DFT results

When Al4PtGe [P4/mmm, tetragonal] is calculated with PET-OMat-S (machine-learned potential), the energy of formation is -0.46 eV/atom.
We ran hybrid DFT (HSE06) on Cd2Sn2S3Te [P4mm, tetragonal] (remark: doubtful: it includes the strain energy of another functional's geometry) and found that its energy of formation is -0.37 eV/atom.
When In4Pt4Co4Zr3Hf [P-43m, cubic] is calculated with LAK (remark: doubtful: it includes the strain energy of another functional's geometry), the energy of formation is -0.65 eV/atom.
We ran SevenNet-0 (machine-learned potential) on Cr4Nb5 [I4/mmm, tetragonal] and found that its energy of formation is 0.13 eV/atom.
We ran DFT-PBEsol on AuMo2Se4 [Fd-3m, cubic] (remark: not the ground state) and found that its energy of formation is -0.08 eV/atom.
We ran DFT-PBEsol on BiSn2LaO6 [R-3, rhombohedral] and found that its energy of formation is -1.67 eV/atom.
We ran r2SCAN+SOC on Ga2AlZnBa [Imm2, orthorhombic] and found that its energy of formation is -0.41 eV/atom.
We ran rVV10 on C4H15B11Br6Ge [P-1, triclinic] and found that its energy of formation is -0.34 eV/atom.
We ran DFT (r2SCAN) on WHf6Si [Pm-3, cubic] and found that its energy of formation is 0.00 eV/atom.
We ran DFT-PBEsol on Sn4V [I-42m, tetragonal] and found that its energy of formation is -0.01 eV/atom.
We ran DFT-PBEsol on CuCoY2 [P4/mmm, tetragonal] (remark: not the ground state) and found that its energy of formation is -0.16 eV/atom.
When SnBa6O8 [Fm-3m, cubic] is calculated with hybrid DFT (HSE06), the energy of formation is -2.47 eV/atom.
We ran DFT (r2SCAN) on V2ZrTaW4Si4 [Amm2] and found that its energy of formation is -0.36 eV/atom.
We ran DFT (r2SCAN) on Ni5Co2Mn [Cmmm, orthorhombic] (remark: doubtful: it includes the strain energy of another functional's geometry) and found that its energy of formation is -0.05 eV/atom.
When In8P3Sb5 [Cm] (Cm order with 46% unlike pairs) is calculated with DFT (r2SCAN), the energy of formation is -0.24 eV/atom.
When LaAsO3 [R3m, rhombohedral] is calculated with MACE-MPA-0 (machine-learned potential), the energy of formation is -2.53 eV/atom.
When calcium disulfide [C2/c, monoclinic] is calculated with DFT (LDA) (remark: doubtful: it includes the strain energy of another functional's geometry), the energy of formation is -1.52 eV/atom.
We ran DFT (r2SCAN) on Ti2FePtCo2Al2 [P-4m2] (remark: doubtful) and found that its energy of formation is -0.68 eV/atom.
We ran DFT-PBEsol on Mo3NbSe5Te3 [P3m1, trigonal] (remark: doubtful: it includes the strain energy of another functional's geometry) and found that its energy of formation is -0.50 eV/atom.
When Zn6TiLu5 [Immm, orthorhombic] is calculated with DFT-PBEsol, the energy of formation is -0.28 eV/atom.
When Cu2LaO4 [I41/a, tetragonal] is calculated with DFT (r2SCAN), the energy of formation is -1.89 eV/atom.
We ran DFT (r2SCAN) on HgCd2Te3 [I4/mmm, tetragonal] and found that its energy of formation is -0.28 eV/atom.
When NbWHfC3 [P3m1, trigonal] is calculated with DFT (r2SCAN), the energy of formation is -0.59 eV/atom.
We ran MS-PBEl on Ga3In3PSb5 [Pmm2, orthorhombic] (remark: doubtful: it includes the strain energy of another functional's geometry) and found that its energy of formation is 0.05 eV/atom.